Simulation summary

[PBEsol] orthorhombic sodium hexafluorohafnate (space group Immm) (remark: doubtful): harmonic mean of the directional hole effective masses = 3.971 m_0
[TASK] triclinic NaC9H7O7 (space group P-1), under uniaxial strain of -1% in the [001] direction (remark: doubtful): harmonic mean of the directional hole effective masses = 3.047 m_0
[r2SCAN+D3(BJ)] orthorhombic CH2ClI (space group Pna2_1), at p = 2 GPa: harmonic mean of the directional hole effective masses = 1.675 m_0
[WC] monoclinic NaLiPb2S3 (space group Cm) (remark: doubtful): harmonic mean of the directional hole effective masses = 1.506 m_0
[r2SCAN] monoclinic Sr12Si3GeO4 (space group Pm), under uniaxial strain of +1.5% in the [001] direction: harmonic mean of the directional hole effective masses = 0.201 m_0, strain energy = 1.222 meV atom⁻¹, longitudinal stress in uniaxial tension (+) or compression (−) = 1.061 GPa
[r2SCAN] trigonal InAl5P2As4 (space group P3m1), at p = 0.5 GPa: harmonic mean of the directional hole effective masses = 0.312 m_0
[BEEF-vdW] n-decane (C10H22), at p = 1.5 GPa (remark: doubtful): harmonic mean of the directional hole effective masses = 1.400 m_0
[rVV10] carbon dioxide-III, at p = 6 GPa: harmonic mean of the directional hole effective masses = 2.067 m_0
[r2SCAN+rVV10] hexagonal boron nitride (remark: doubtful): harmonic mean of the directional hole effective masses = 1.008 m_0
[r2SCAN] Cs2SeS2 (space group Cmc21), -2% uniaxial strain along [001]: harmonic mean of the directional hole effective masses = 3.152 m_0, strain energy = 0.907 meV atom⁻¹, longitudinal stress in uniaxial tension (+) or compression (−) = -0.358 GPa
[mBJ] Sc2GeO4 (space group Fd-3m): harmonic mean of the directional hole effective masses = 1.372 m_0
[rVV10] C6H6F8O6 (space group C2/c), at 4 GPa: harmonic mean of the directional hole effective masses = 2.077 m_0